Relaxed structures from a DFT study of the reaction Si-Si + HBr → Si-Br + H-Si of one molecule with one Si-Si bond in hydrogenated amorphous silicon, with 10% H (modelled as H12Si108)

They can include metastable forms, forms that only their symmetry keeps from distorting, and reference structures, such as a clean host or a free molecule. Many lattices were held, and may come from another functional. Learned potentials proposed many of the starting structures, and made any amorphous part.

A cell of the film with the gas or its products, at a minimum along the reaction's path (1 Br, 13 H and 108 Si atoms), relaxed in r2SCAN+rVV10:
122
Lattice="13.0923 -0.1068 0.4186 -0.1023 13.1515 -0.1951 0.4196 -0.1973 13.6696" pbc="T T T"
H 3.421 3.308 0.33
Si 2.072 5.997 0.33
H 6.939 0.427 0.427
Si 9.19 2.638 0.381
Si 8.843 10.147 0.524
Si 12.3 4.69 0.557
Si 4.518 8.472 0.609
Si 4.95 10.764 0.627
Si 9.532 12.296 1.084
Si 11.369 2.682 1.336
Si 5.878 5.04 1.312
Si 3.561 4.374 1.357
Si 0.157 6.326 1.671
Si 3.109 11.757 1.674
Si 11.79 12.338 1.692
Si 6.851 10.584 1.802
Si 7.861 3.86 1.852
Si 7.816 7.523 1.944
Si 12.929 10.19 1.914
Si 9.304 5.771 1.995
Si 9.674 8.929 2.306
Si 11.889 8.188 2.575
Si 4.322 7.926 2.889
Si 8.086 12.165 2.872
Si 3.321 0.646 3.107
Si 6.115 6.494 3.138
Si 1.47 10.789 3.087
Si 2.819 3.042 3.274
Si 11.691 2.558 3.671
Si 5.853 9.501 3.681
Si 0.778 5.995 3.941
Si 1.222 12.974 3.93
Si 12.143 0.232 4.013
Si 7.799 2.942 4.041
Si 9.277 10.529 4.037
Si 0.605 3.627 4.183
Si 10.027 5.994 4.311
Si 7.369 0.667 4.459
Si 2.749 7.346 4.525
Si 5.05 0.147 4.769
Si 9.925 3.71 4.825
Si 11.982 7.284 4.759
Si 1.605 9.345 4.951
Si 7.722 9.176 5.135
Si 4.925 11.029 5.227
Si 10.646 12.047 5.215
Si 3.834 3.332 5.375
Si 6.367 6.113 5.426
Si 6.201 3.822 5.504
Si 8.513 7.1 5.838
Si 1.991 12.807 6.112
Si 8.795 0.052 6.248
Si 2.887 10.674 6.336
Si 4.313 6.856 6.376
Si 3.891 1.223 6.475
Si 12.67 8.759 6.479
Si 6.43 10.178 6.793
Si 12.934 3.352 6.901
Si 10.57 3.529 7.05
Si 3.145 4.887 7.024
Si 11.639 10.878 7.004
Si 0.137 12.563 7.433
Si 6.962 3.215 7.64
Si 8.986 1.911 7.659
Si 0.895 5.23 7.732
Si 7.92 11.687 7.657
Si 5.452 8.351 7.952
Si 9.234 7.907 8.073
Si 9.675 10.266 8.223
Si 5.169 1.892 8.332
Si 13.033 7.267 8.35
Si 13.087 1.572 8.405
Si 2.475 10.18 8.646
H 4.561 6.219 8.763
H 7.503 12.523 8.813
Si 3.64 3.539 8.895
Si 10.331 4.72 9.081
Si 7.253 7.263 9.198
H 5.333 12.066 9.336
H 5.47 0.875 9.363
Si 1.665 2.441 9.441
Si 6.833 4.936 9.408
Si 10.936 6.924 9.427
Si 1.07 11.877 9.436
Si 1.362 8.276 9.569
Si 4.318 9.295 9.719
Si 9.228 1.582 9.939
Si 4.517 5.414 10.04
Si 0.765 4.505 10.107
Si 11.563 1.554 10.168
H 3.7 0.312 10.446
H 7.115 10.814 10.427
Si 5.644 11.052 10.378
Si 8.636 3.882 10.475
Si 10.015 10.767 10.479
Si 2.243 0.564 10.657
Si 11.641 3.753 10.783
Si 3.337 7.437 10.776
Si 12.297 11.049 11.059
H 6.332 3.564 11.424
Si 9.408 -0.218 11.462
Si 7.339 7.879 11.564
H 6.275 8.924 11.727
Si 13.065 8.958 11.797
Si 11.129 7.541 11.856
Si 11.733 0.038 12.003
Si 9.347 9.058 12.012
Br 5.895 2.357 12.12
H 2.132 3.117 12.433
Si 9.926 4.061 12.396
Si 1.487 4.463 12.362
Si 4.827 11.75 12.411
H 5.237 0.02 12.937
Si 1.94 0.545 12.943
Si 3.044 7.83 13.062
Si 1.405 9.528 13.19
Si 2.606 11.551 13.151
Si 8.766 0.326 13.597
Si 10.89 5.804 13.56
H 2.938 1.369 13.686
Si 6.807 6.888 13.73
Si 12.822 0.646 13.982

A cell of the film after the reaction (1 Br, 13 H and 108 Si atoms), relaxed in r2SCAN+rVV10:
122
Lattice="13.0923 -0.1068 0.4186 -0.1023 13.1515 -0.1951 0.4196 -0.1973 13.6696" pbc="T T T"
H 3.495 3.276 0.267
Si 2.069 5.971 0.313
H 6.928 0.405 0.423
Si 9.202 2.589 0.453
Si 8.838 10.124 0.537
Si 12.288 4.666 0.578
Si 4.523 8.477 0.605
Si 4.955 10.778 0.615
Si 9.527 12.275 1.088
Si 3.577 4.338 1.313
Si 5.882 5.025 1.307
Si 11.38 2.655 1.384
Si 0.165 6.308 1.673
Si 3.108 11.743 1.679
Si 11.78 12.318 1.715
Si 6.844 10.577 1.807
Si 7.851 3.839 1.883
Si 12.924 10.178 1.927
Si 9.296 5.748 2.017
Si 7.812 7.504 1.954
Si 9.67 8.908 2.319
Si 11.89 8.17 2.578
Si 4.319 7.919 2.883
Si 8.083 12.154 2.878
Si 3.313 0.633 3.11
Si 6.102 6.473 3.138
Si 1.467 10.775 3.096
Si 2.825 3.028 3.26
Si 11.695 2.543 3.712
Si 5.843 9.494 3.683
Si 0.774 5.983 3.944
Si 1.22 12.959 3.939
Si 12.139 0.216 4.033
Si 9.271 10.517 4.045
Si 7.79 2.935 4.081
Si 0.607 3.618 4.204
Si 10.023 5.977 4.327
Si 7.362 0.656 4.465
Si 2.74 7.34 4.516
Si 5.04 0.145 4.773
Si 11.976 7.271 4.764
Si 9.92 3.697 4.866
Si 1.592 9.331 4.964
Si 7.71 9.17 5.14
Si 4.912 11.028 5.221
Si 10.637 12.035 5.225
Si 3.83 3.327 5.373
Si 6.362 6.105 5.431
Si 6.2 3.814 5.563
Si 8.506 7.095 5.842
Si 1.993 12.798 6.117
Si 8.785 0.041 6.254
Si 2.879 10.663 6.34
Si 4.3 6.855 6.36
Si 3.886 1.223 6.485
Si 12.654 8.741 6.494
Si 6.418 10.195 6.787
Si 12.905 3.362 6.921
Si 3.131 4.883 7.014
Si 11.637 10.871 7.009
Si 10.544 3.553 7.107
Si 9.001 1.888 7.678
Si 6.962 3.187 7.713
Si 0.88 5.227 7.741
Si 7.918 11.679 7.671
Si 13.226 12.447 7.848
Si 5.403 8.389 7.926
Si 9.243 7.913 8.065
Si 9.682 10.264 8.235
Si 13.092 1.563 8.399
Si 5.138 1.89 8.37
Si 12.986 7.242 8.372
Si 2.444 10.176 8.648
H 4.321 6.295 8.751
H 7.491 12.518 8.821
Si 3.611 3.546 8.9
Si 10.124 4.666 9.172
Si 7.233 7.37 9.159
Si 6.669 5.1 9.288
H 5.316 12.052 9.319
H 5.415 0.862 9.395
Si 1.647 2.435 9.445
Si 10.881 6.857 9.449
Si 1.048 11.87 9.442
Si 1.325 8.271 9.573
Si 4.286 9.302 9.722
Si 9.303 1.424 9.926
Si 4.409 5.463 10.014
Si 0.708 4.488 10.093
Si 11.61 1.503 10.187
H 7.092 10.791 10.405
Si 5.623 11.05 10.374
H 3.675 0.31 10.456
Si 10.026 10.708 10.499
H 7.384 4.857 10.642
Si 2.218 0.557 10.667
Si 8.534 3.547 10.719
Si 11.584 3.713 10.762
Si 3.291 7.461 10.791
Si 12.299 11.018 11.083
Si 9.326 12.852 11.296
Si 7.321 7.882 11.563
H 6.274 8.939 11.746
Br 6.523 2.627 11.805
Si 13.054 8.93 11.82
Si 11.119 7.502 11.869
Si 11.747 0.005 12.034
Si 9.345 9.02 12.03
H 2.1 3.111 12.41
Si 1.448 4.454 12.35
Si 4.834 11.792 12.405
Si 9.97 3.984 12.462
H 5.24 0.078 12.867
Si 1.934 0.533 12.956
Si 3.037 7.822 13.082
Si 1.402 9.521 13.204
Si 2.613 11.543 13.153
Si 8.756 0.305 13.602
Si 10.879 5.779 13.584
H 2.935 1.362 13.686
Si 6.805 6.876 13.732
Si 12.824 0.624 14.013

A cell of the film with the gas or its products, at a minimum along the reaction's path (1 Br, 13 H and 108 Si atoms), relaxed in r2SCAN+rVV10:
122
Lattice="13.0923 -0.1068 0.4186 -0.1023 13.1515 -0.1951 0.4196 -0.1973 13.6696" pbc="T T T"
H 3.462 3.316 0.309
Si 2.086 5.993 0.322
H 6.95 0.432 0.413
Si 9.205 2.64 0.377
Si 8.854 10.145 0.52
Si 12.309 4.691 0.552
Si 4.53 8.468 0.604
Si 4.964 10.758 0.619
Si 9.544 12.293 1.083
Si 11.383 2.681 1.332
Si 5.902 5.049 1.316
Si 3.587 4.379 1.351
Si 0.172 6.323 1.666
Si 3.124 11.751 1.667
Si 11.802 12.336 1.69
Si 6.862 10.582 1.798
Si 7.879 3.859 1.852
Si 7.829 7.526 1.94
Si 12.941 10.189 1.911
Si 9.317 5.773 1.994
Si 9.689 8.93 2.302
Si 11.904 8.186 2.572
Si 4.334 7.924 2.883
Si 8.096 12.163 2.869
Si 3.335 0.64 3.101
Si 6.131 6.499 3.139
Si 1.483 10.788 3.083
Si 2.833 3.033 3.262
Si 11.703 2.558 3.668
Si 5.863 9.5 3.678
Si 0.79 5.992 3.936
Si 1.234 12.973 3.927
Si 12.155 0.232 4.01
Si 7.813 2.94 4.038
Si 9.289 10.528 4.035
Si 0.619 3.624 4.176
Si 10.038 5.994 4.31
Si 7.382 0.665 4.457
Si 2.761 7.344 4.52
Si 5.063 0.144 4.766
Si 9.937 3.71 4.824
Si 11.994 7.282 4.756
Si 1.615 9.343 4.947
Si 7.733 9.176 5.132
Si 4.934 11.027 5.224
Si 10.657 12.047 5.213
Si 3.847 3.328 5.367
Si 6.38 6.111 5.424
Si 6.212 3.821 5.496
Si 8.525 7.099 5.837
Si 2 12.807 6.11
Si 8.806 0.052 6.248
Si 2.896 10.673 6.333
Si 4.324 6.852 6.368
Si 3.904 1.219 6.473
Si 12.681 8.756 6.477
Si 6.438 10.177 6.789
Si 12.945 3.349 6.897
Si 3.156 4.884 7.015
Si 11.65 10.876 7
Si 10.581 3.532 7.051
Si 0.146 12.562 7.431
Si 6.97 3.229 7.636
Si 8.991 1.916 7.655
Si 0.906 5.227 7.728
Si 7.93 11.684 7.654
Si 5.46 8.347 7.942
Si 9.242 7.907 8.07
Si 9.685 10.264 8.217
Si 5.18 1.902 8.329
Si 13.04 7.262 8.348
Si 13.083 1.568 8.405
Si 2.481 10.176 8.642
H 4.532 6.228 8.76
H 7.514 12.52 8.81
Si 3.644 3.541 8.891
Si 10.327 4.713 9.085
Si 7.26 7.257 9.185
H 5.344 12.054 9.332
H 5.491 0.899 9.378
Si 1.669 2.436 9.437
Si 6.826 4.936 9.414
Si 10.941 6.918 9.423
Si 1.08 11.874 9.433
Si 1.369 8.271 9.567
Si 4.323 9.284 9.709
Si 9.22 1.593 9.938
Si 4.528 5.414 10.033
Si 0.774 4.501 10.104
Si 11.562 1.562 10.175
H 3.711 0.31 10.44
H 7.125 10.796 10.409
Si 5.654 11.033 10.367
Si 8.615 3.9 10.483
Si 10.025 10.764 10.473
Si 2.255 0.561 10.653
Si 11.647 3.763 10.782
Si 3.346 7.428 10.773
Si 12.306 11.048 11.056
H 6.726 1.841 11.326
Si 9.424 -0.22 11.46
Si 7.347 7.876 11.553
H 6.283 8.92 11.722
Si 13.073 8.956 11.794
Si 11.137 7.54 11.852
Si 11.746 0.038 12.002
Si 9.354 9.056 12.007
Br 5.839 2.533 12.224
H 2.138 3.111 12.435
Si 9.931 4.065 12.391
Si 1.496 4.459 12.359
Si 4.843 11.737 12.4
H 5.259 0.006 12.903
Si 1.955 0.538 12.94
Si 3.055 7.828 13.057
Si 2.622 11.543 13.142
Si 1.415 9.525 13.187
Si 8.783 0.325 13.597
Si 10.898 5.804 13.558
H 2.951 1.362 13.684
Si 6.823 6.891 13.724
Si 12.838 0.645 13.979

A cell of the film with the gas or its products, at a minimum along the reaction's path (1 Br, 13 H and 108 Si atoms), relaxed in r2SCAN+rVV10:
122
Lattice="13.0923 -0.1068 0.4186 -0.1023 13.1515 -0.1951 0.4196 -0.1973 13.6696" pbc="T T T"
H 3.482 3.277 0.276
Si 2.063 5.977 0.296
H 6.915 0.403 0.404
Si 9.173 2.628 0.394
Si 8.841 10.134 0.529
Si 12.306 4.65 0.573
Si 4.523 8.483 0.607
Si 4.954 10.785 0.611
Si 9.526 12.29 1.081
Si 11.352 2.655 1.349
Si 3.568 4.345 1.314
Si 5.874 5.037 1.306
Si 0.167 6.309 1.666
Si 3.112 11.753 1.681
Si 11.781 12.319 1.711
Si 6.845 10.579 1.8
Si 7.844 3.851 1.868
Si 7.815 7.508 1.95
Si 12.927 10.179 1.922
Si 9.3 5.752 2.013
Si 9.672 8.918 2.31
Si 11.89 8.171 2.572
Si 4.323 7.927 2.885
Si 8.082 12.158 2.87
Si 3.318 0.64 3.116
Si 6.106 6.48 3.14
Si 1.469 10.78 3.093
Si 2.824 3.034 3.265
Si 11.683 2.546 3.684
Si 5.85 9.5 3.681
Si 0.78 5.987 3.937
Si 1.221 12.964 3.938
Si 12.141 0.223 4.025
Si 9.275 10.522 4.038
Si 7.791 2.938 4.061
Si 0.602 3.621 4.182
Si 10.022 5.981 4.325
Si 7.361 0.66 4.455
Si 2.747 7.341 4.518
Si 5.043 0.148 4.782
Si 9.92 3.697 4.849
Si 11.98 7.272 4.758
Si 1.597 9.333 4.958
Si 7.72 9.17 5.135
Si 4.919 11.03 5.222
Si 10.641 12.041 5.219
Si 3.829 3.327 5.384
Si 6.362 6.104 5.432
Si 6.203 3.812 5.544
Si 8.508 7.093 5.846
Si 1.997 12.797 6.117
Si 8.784 0.044 6.241
Si 2.885 10.662 6.336
Si 4.302 6.85 6.37
Si 3.892 1.223 6.5
Si 12.66 8.741 6.489
Si 6.42 10.178 6.785
Si 12.906 3.362 6.901
Si 3.134 4.882 7.032
Si 11.638 10.87 7.002
Si 10.55 3.567 7.088
Si 0.137 12.552 7.428
Si 8.974 1.925 7.629
Si 6.947 3.226 7.706
Si 0.875 5.22 7.737
Si 7.916 11.675 7.655
Si 5.42 8.368 7.938
Si 9.241 7.906 8.074
Si 9.68 10.26 8.228
Si 13.127 1.57 8.381
Si 5.149 1.908 8.38
Si 13.001 7.244 8.367
Si 2.459 10.172 8.644
H 4.378 6.295 8.772
H 7.482 12.519 8.8
Si 3.63 3.567 8.926
Si 10.087 4.682 9.139
Si 7.238 7.326 9.172
H 5.317 12.055 9.314
H 5.449 0.906 9.427
Si 1.668 2.443 9.443
Si 6.742 5.043 9.39
Si 10.901 6.852 9.441
Si 1.058 11.865 9.434
Si 1.344 8.266 9.57
Si 4.3 9.299 9.72
Si 9.408 1.197 9.787
Si 4.461 5.468 10.038
Si 0.661 4.459 10.086
Si 11.651 1.475 10.176
H 3.677 0.307 10.448
H 7.098 10.809 10.407
Si 5.626 11.055 10.371
H 8.741 2.495 10.489
Si 10.041 10.669 10.496
Si 2.22 0.556 10.66
Si 11.512 3.707 10.716
Si 8.233 4.054 10.821
Si 3.308 7.453 10.787
Si 12.312 11.006 11.072
Si 9.339 12.792 11.32
Si 7.324 7.878 11.561
Si 13.071 8.925 11.814
H 6.293 8.951 11.754
Si 11.141 7.497 11.869
Si 11.758 -0.012 12.032
Br 6.485 2.775 12.031
Si 9.355 8.997 12.035
Si 1.449 4.453 12.327
H 2.124 3.121 12.388
Si 9.934 4.063 12.425
Si 4.835 11.8 12.4
H 5.246 0.087 12.857
Si 1.937 0.541 12.95
Si 3.043 7.829 13.075
Si 1.411 9.527 13.201
Si 2.616 11.553 13.154
Si 8.744 0.326 13.595
Si 10.914 5.788 13.596
H 2.936 1.375 13.676
Si 6.803 6.884 13.733
Si 12.826 0.624 14.008

A cell of the film after the reaction (1 Br, 13 H and 108 Si atoms), relaxed in r2SCAN+rVV10:
122
Lattice="13.0923 -0.1068 0.4186 -0.1023 13.1515 -0.1951 0.4196 -0.1973 13.6696" pbc="T T T"
H 6.949 0.446 0.316
H 3.503 3.296 0.274
Si 2.074 5.995 0.324
Si 9.184 2.66 0.382
Si 8.843 10.143 0.541
Si 12.334 4.656 0.602
Si 4.518 8.503 0.62
Si 4.946 10.805 0.627
Si 9.517 12.307 1.092
Si 3.576 4.356 1.324
Si 5.876 5.053 1.319
Si 11.357 2.664 1.353
Si 0.176 6.319 1.697
Si 3.096 11.76 1.694
Si 11.768 12.324 1.746
Si 6.843 10.584 1.803
Si 7.851 3.861 1.875
Si 12.916 10.185 1.94
Si 9.3 5.77 2.035
Si 7.814 7.525 1.956
Si 9.667 8.939 2.336
Si 11.883 8.177 2.594
Si 4.31 7.936 2.894
Si 8.07 12.166 2.876
Si 3.287 0.651 3.12
Si 6.102 6.502 3.149
Si 1.454 10.79 3.112
Si 2.815 3.047 3.269
Si 11.674 2.56 3.694
Si 5.842 9.511 3.683
Si 0.774 6.001 3.966
Si 1.197 12.974 3.956
Si 12.115 0.234 4.057
Si 7.782 2.944 4.07
Si 9.259 10.545 4.064
Si 0.596 3.634 4.199
Si 10.009 6.004 4.345
Si 7.33 0.667 4.45
Si 2.737 7.358 4.536
Si 5.015 0.167 4.77
Si 9.91 3.718 4.845
Si 11.971 7.284 4.782
Si 1.578 9.345 4.981
Si 7.697 9.192 5.154
Si 4.897 11.05 5.209
Si 10.6 12.076 5.26
Si 3.825 3.352 5.382
Si 6.354 6.121 5.443
Si 6.206 3.827 5.564
Si 8.492 7.114 5.861
Si 1.979 12.814 6.133
Si 8.726 0.095 6.26
Si 2.873 10.681 6.343
Si 4.294 6.871 6.382
Si 3.87 1.249 6.485
Si 12.637 8.757 6.512
Si 6.388 10.22 6.789
Si 12.916 3.35 6.927
Si 3.131 4.899 7.04
Si 11.613 10.89 7.029
Si 10.552 3.522 7.068
Si 8.936 1.956 7.687
Si 6.933 3.275 7.745
Si 7.915 11.671 7.67
Si 0.872 5.228 7.75
Si 5.388 8.42 7.933
Si 13.214 12.462 7.869
Si 9.232 7.901 8.092
Si 9.67 10.245 8.258
Si 13.198 1.591 8.43
Si 5.141 1.921 8.355
Si 12.965 7.235 8.382
H 10.159 12.755 8.492
Si 2.439 10.177 8.647
H 4.365 6.319 8.789
H 7.497 12.511 8.829
Si 3.656 3.591 8.935
Si 10.192 4.576 9.157
Si 7.2 7.417 9.165
H 5.316 12.08 9.334
H 5.401 0.874 9.364
Si 6.715 5.16 9.403
Si 9.739 0.762 9.508
Si 1.718 2.473 9.476
Si 10.858 6.814 9.475
Si 1.047 11.867 9.45
Si 1.332 8.259 9.572
Si 4.278 9.325 9.734
Si 0.698 4.489 10.117
Si 4.453 5.498 10.058
Si 11.764 1.507 10.253
H 7.086 10.81 10.419
Si 5.618 11.071 10.383
H 3.673 0.297 10.479
Si 10.038 10.624 10.54
Si 2.216 0.561 10.68
Si 8.359 4.265 10.709
Si 11.58 3.696 10.815
Si 3.302 7.475 10.804
Si 12.315 10.976 11.086
Br 7.13 2.374 11.285
Si 9.396 12.766 11.309
Si 7.31 7.908 11.574
Si 13.08 8.906 11.827
H 6.316 9.007 11.805
Si 11.154 7.478 11.899
Si 11.801 -0.039 12.059
Si 9.364 8.968 12.062
H 2.155 3.143 12.415
Si 9.944 4.135 12.445
Si 1.478 4.473 12.354
Si 4.825 11.812 12.413
H 5.227 0.103 12.868
Si 1.935 0.548 12.971
Si 3.04 7.843 13.093
Si 1.401 9.531 13.22
Si 2.606 11.556 13.167
Si 8.797 0.347 13.555
Si 10.949 5.809 13.649
H 2.943 1.373 13.697
Si 6.793 6.901 13.739
Si 12.831 0.615 14.043

A cell of the film with the gas or its products, at a minimum along the reaction's path (1 Br, 13 H and 108 Si atoms), relaxed in r2SCAN+rVV10:
122
Lattice="12.8895 0.1706 -0.2173 0.1676 13.565 -0.2378 -0.2162 -0.2357 13.3633" pbc="T T T"
Si 12.373 2.112 -0.165
Si 3.983 8.947 0.109
Si 4.754 13.238 0.143
Si 11.499 10.683 0.163
Si 6.199 6.147 0.293
Si 8.466 5.3 0.516
H 11.062 7.102 0.579
Si 9.586 7.348 0.618
Si 0.859 11.158 0.623
H 11.218 13.53 1.008
Si 3.172 3.434 1.201
H 1.844 4.125 1.217
Si 7.252 9.946 1.161
Si 8.535 13.297 1.171
Si 6.522 12.131 1.29
Si 5.774 8.18 1.377
Si 7.121 1.778 1.665
Si 2.665 10.034 1.747
Si 11.949 1.025 1.822
Si 4.766 5.053 1.824
Si 3.119 13.452 1.832
Si 0.906 12.899 2.135
Si 8.223 3.71 2.228
Si 9.116 9.046 2.24
Si 10.884 10.571 2.489
H 11.136 6.641 2.933
Si 3.379 1.902 2.973
Si 9.657 12.605 3.128
Si 3.817 11.719 3.2
H 12.795 4.75 3.285
Si 2.221 8.255 3.296
Si 6.494 4.615 3.439
Si 3.508 6.289 3.372
Si 5.598 1.423 3.539
Si 5.973 12.599 3.489
Si 5.354 7.643 3.63
Si 10.691 1.061 3.745
Si 9.335 2.879 4.089
H 3.183 9.021 4.157
Si 10.621 6.74 4.332
Si 8.792 8.169 4.373
Si 12.369 10.407 4.387
Si 0.65 12.3 4.437
Si 7.101 6.59 4.571
Si 7.963 12.035 4.678
Si 0.443 4.645 4.899
Br 5.5 9.519 4.915
Si 2.751 4.744 5.052
Si 2.741 2.336 5.196
Si 5.909 3.159 5.172
Si 0.933 8.382 5.239
Si 10.091 4.698 5.297
Si 2.817 12.058 5.265
Si 12.15 0.715 5.446
Si 12.488 6.789 5.648
Si 7.906 2.182 5.806
Si 8.637 10.074 5.828
Si 0.512 2.554 5.966
H 11.247 4.15 6.079
Si 10.928 10.743 6.198
Si 7.567 0.046 6.63
Si 3.364 0.509 6.653
Si 6.84 6.272 6.851
Si 3.276 10.449 6.905
Si 11.367 12.977 6.879
Si 2.686 8.149 6.993
Si 5.329 4.513 7.112
Si 3.281 5.696 7.12
Si 8.902 5.246 7.187
Si 5.442 -0.039 7.661
Si 8.396 3.118 7.848
Si 12.081 7.338 7.901
Si 12.11 9.684 7.91
Si 7.371 10.102 7.875
Si 5.248 11.264 8.037
Si 9.412 13.355 8.04
Si 1.267 10.735 8.195
Si 0.811 2.916 8.282
Si 6.678 7.94 8.53
Si 0.342 12.822 8.543
Si 1.921 0.875 8.623
Si 10.182 6.27 8.795
Si 6.326 3.343 8.902
Si 2.128 4.737 9.026
Si 9.776 1.885 9.203
Si 8.944 11.329 9.247
Si 2.559 8.013 9.4
Si 5.51 1.226 9.644
Si 11.873 2.98 9.59
Si 0.801 6.537 9.709
Si 8.262 6.946 9.914
Si 11.101 10.486 9.88
Si 4.856 7.637 10.028
Si 2.193 10.134 10.212
Si 4.339 11.021 10.202
Si 7.21 4.873 10.446
Si 12.303 12.518 10.413
Si 3.29 1.032 10.58
Si 10.914 4.946 10.608
H 12.564 2.198 10.669
Si 3.335 4.583 11.169
Si 8.07 11.868 11.334
Si 6.953 0.522 11.395
Si 8.966 1.783 11.359
Si 5.315 5.781 11.384
Si 12.305 6.759 11.409
Si 3.405 12.623 11.528
Si 5.093 9.361 11.582
Si 11.049 8.888 11.667
Si 8.958 4.101 11.814
Si 1.3 11.591 11.848
Si 8.849 8.106 11.876
Si 10.802 0.425 11.956
H 2.384 5.357 12.036
Si 7.286 9.813 12.219
Si 3.627 2.575 12.355
H 0.147 6.299 12.896
Si 9.833 12.326 12.853
H 2.881 7.591 13.014
Si 5.574 1.385 13.115
H 0.724 1.573 13.108
H 11.764 3.309 13.089

A cell of the film after the reaction (1 Br, 13 H and 108 Si atoms), relaxed in r2SCAN+rVV10:
122
Lattice="12.8895 0.1706 -0.2173 0.1676 13.565 -0.2378 -0.2162 -0.2357 13.3633" pbc="T T T"
H 11.98 3.534 -0.245
Si 12.379 2.103 -0.147
Si 3.992 8.956 0.123
Si 11.524 10.67 0.185
Si 4.768 13.232 0.158
Si 6.202 6.127 0.296
Si 8.471 5.292 0.521
H 11.067 7.096 0.586
Si 9.589 7.342 0.623
Si 0.902 11.097 0.679
H 11.233 13.506 1.025
Si 3.173 3.42 1.214
H 1.845 4.11 1.232
Si 7.262 9.937 1.165
Si 8.545 13.288 1.188
Si 6.531 12.122 1.306
Si 5.785 8.166 1.368
Si 7.132 1.776 1.683
Si 11.967 1.002 1.835
Si 4.764 5.044 1.835
Si 2.718 9.965 1.849
Si 3.134 13.421 1.851
Si 0.922 12.875 2.15
Si 8.227 3.717 2.249
H 0.647 7.582 2.211
Si 9.123 9.04 2.248
Si 10.897 10.56 2.507
H 11.078 6.637 2.933
Si 3.379 1.881 2.983
Si 1.867 7.997 2.98
Si 9.667 12.597 3.145
H 12.793 4.736 3.28
Si 3.443 6.302 3.328
Si 3.828 11.704 3.25
Si 5.602 1.419 3.55
Si 6.488 4.622 3.451
Si 5.982 12.594 3.505
Si 5.275 7.667 3.605
Si 10.702 1.057 3.755
Si 9.362 2.892 4.102
Si 10.618 6.762 4.35
Si 8.756 8.164 4.375
Si 12.408 10.391 4.391
Si 0.657 12.304 4.454
Si 7.024 6.619 4.574
Si 7.967 12.031 4.693
Si 0.438 4.648 4.895
Br 5.339 9.537 4.879
Si 2.747 4.75 5.036
Si 2.744 2.342 5.202
Si 5.92 3.154 5.18
Si 1.068 8.402 5.173
Si 10.11 4.713 5.319
Si 2.817 12.079 5.3
Si 12.157 0.715 5.462
Si 12.541 6.845 5.603
Si 7.923 2.184 5.809
Si 8.637 10.066 5.831
Si 0.516 2.56 5.973
H 11.261 4.183 6.119
Si 10.944 10.723 6.194
Si 7.578 0.049 6.638
Si 3.37 0.528 6.674
Si 6.827 6.275 6.86
Si 3.284 10.473 6.94
Si 11.377 12.962 6.888
Si 2.748 8.159 6.982
Si 5.331 4.502 7.118
Si 3.291 5.692 7.108
Si 8.89 5.248 7.188
Si 5.452 -0.026 7.675
Si 8.397 3.117 7.856
Si 12.104 7.332 7.876
Si 12.115 9.676 7.919
Si 7.374 10.102 7.882
Si 9.422 13.35 8.046
Si 5.263 11.279 8.054
Si 1.268 10.731 8.214
Si 0.818 2.92 8.289
Si 6.679 7.942 8.541
Si 1.924 0.877 8.642
Si 0.346 12.82 8.568
Si 10.193 6.272 8.778
Si 6.329 3.341 8.914
Si 2.141 4.739 9.026
Si 9.784 1.884 9.205
Si 8.952 11.327 9.257
Si 2.562 8.009 9.391
Si 11.879 2.983 9.595
Si 5.515 1.225 9.664
Si 0.805 6.534 9.703
Si 8.278 6.952 9.911
Si 11.109 10.481 9.891
Si 4.855 7.641 10.039
Si 2.205 10.122 10.224
Si 4.345 11.024 10.215
Si 7.223 4.878 10.445
Si 12.32 12.503 10.444
Si 3.292 1.026 10.599
Si 10.916 4.95 10.601
H 12.564 2.202 10.678
Si 3.347 4.579 11.17
Si 8.085 11.866 11.348
Si 6.964 0.52 11.41
Si 8.978 1.778 11.363
Si 5.325 5.779 11.386
Si 12.311 6.757 11.405
Si 5.096 9.365 11.595
Si 3.405 12.615 11.55
Si 11.058 8.885 11.679
Si 8.967 4.099 11.816
Si 8.858 8.103 11.882
Si 1.315 11.55 11.886
Si 10.811 0.418 11.97
H 2.397 5.359 12.033
Si 7.293 9.811 12.223
Si 3.637 2.574 12.367
H 0.158 6.29 12.886
Si 9.85 12.317 12.872
H 2.878 7.613 13.018
Si 5.585 1.382 13.132
H 0.73 1.571 13.118
